Computed values

## SrMgSe2 (#166)
DD-r2SCANH results
theoretical width of the largest electronic gap close to E_F: 3.845 eV
theoretical energy separation between the highest filled and lowest empty states: 3.845 eV

## TiNbWAl5 (#123), Re on the W site (Re_W), 1 in 4
OFR2 results
remark: doubtful: it includes the strain energy of another functional's geometry
substitution energy E_sub: 0.10 eV

## SrPdSi3 (#107), As on the Si site (As_Si) (5-fold site), 1 in 27
r2SCAN+SOC results
remark: doubtful: it includes the strain energy of another functional's geometry
substitution energy E_sub: -0.33 eV

## LaNbO4 (I41/a), (101) surface, 14.6 Å film
PBEsol results
valence band maximum below the vacuum level: 5.32 eV

## B2 CoAl (Pm-3m), B substituting for Al, 6.25% B
HSE12 results
remark: doubtful: the k-mesh, or the interpolation on it, may be too coarse
D(E) averaged from about 0.4 eV below to about 0.4 eV above E_F: 0.226 states/eV per atom

## Cu4ZnCdGe2Te8 (#5)
SCAN0 results
remark: doubtful: it includes the strain energy of another functional's geometry
formation energy referenced to the C2 phases of Cu2CdGeTe4 and Cu2ZnGeTe4: 2.688 meV atom⁻¹

## Y2MnAuC (P4/mmm), O substituting for C, 1 in 6
PBEsol results
substitution energy E_sub: -4.55 eV

## AgCuIn2Te4 (#121), (100) surface, 6.3 Å film
LDA results
valence band maximum below the vacuum level: 4.94 eV